DFT results

Within r2SCAN, the (010) surface of Mg5Rh6Bi [Cmmm] (13.2 Å film) is found to have a work function of 4.29 eV. Within HSE06, tetragonal Ti<sub>4</sub>Pd<sub>4</sub>Zn (001) [I4/mmm] (7.6 Å film) is found to have a work function of 4.02 eV. orthorhombic In<sub>3</sub>NP<sub>2</sub> (010) [Imm2] (11.9 Å film) was studied in LDA, where its work function equals 5.36 eV. The (10-10) surface of ScV2B6 [P6/mmm] (18.1 Å film) was studied in MVS, where its work function equals 5.65 eV. The (11-20) surface of Sc2PBi [R3m] (5.6 Å film) was studied in HSE06 (remark: doubtful: the run may have ended in a false, metastable or unconverged electronic or spin state), where its work function equals 3.99 eV. An ultrathin sheet of hexagonal FGT [P6<sub>3</sub>/mmc] (1 layer) was studied in HSE06+D3(BJ), where its work function equals 4.72 eV. Within rMS-RPBEl, the (11-20) surface of YNiCuZn [R3m] (6.2 Å film) is found to have a work function of 3.75 eV. tetragonal TiZn (101) [P4/mmm] (9.0 Å film) was studied in LDA, where its work function equals 4.56 eV.